First-principles data

Compound & System & Functional & Remark & Quadrupole coupling C_Q of ¹¹⁵In [MHz] \\
\hline
amorphous InGaZnO$_4$ cooled from the melt at 270 K/ps & In atom (bonded to 5 O at 2.07 to 2.20 Å), defect-free, quenched sample 6 & r2SCAN with semicore states & such values missed their lab check, which had only other elements; a learned potential made the glass & 385 \\